DFT results

GGA-PBEsol run on MnNiO2 in P4/mmm finished: average volume per atom = 9.4 Å³ per atom